Li2BiAsO6 in R3 by LDA (remark: doubtful: the cell and its end members may not have kept one structure) => energy of mixing from LiAsO3 and LiBiO3 in the R-3 structure 11.90 meV/atom